Crystal & Space group & Case & Method & Result \\
\hline
CuAl$_2$ (copper dialuminide) & I4/mcm, no. 140 & randomly placed Ru atoms on Cu sites, concentration 36% on the copper sublattice, 11.9 per 100 sites overall & r2SCAN on PBEsol geometries & approx. Cu share of PDOS(E$_F$) 23 %; approx. Al share of PDOS(E$_F$) 30 %; approx. Ru share of PDOS(E$_F$) 47 % \\
TiSi$_2$ (titanium disilicide) & Fddd, no. 70 & randomly placed Ta atoms on Ti sites, concentration 9% on the titanium sublattice, 2.9 per 100 sites overall & r2SCAN on PBEsol geometries & approx. Ti share of PDOS(E$_F$) 77 %; approx. Si share of PDOS(E$_F$) 18 %; approx. Ta share of PDOS(E$_F$) 6 % \\
Cu & Fm-3m & randomly placed Br atoms on Cu sites, 5.8 per 100 lattice sites & r2SCAN on PBEsol geometries & approx. Cu share of PDOS(E$_F$) 96 %; approx. Br share of PDOS(E$_F$) 4 % \\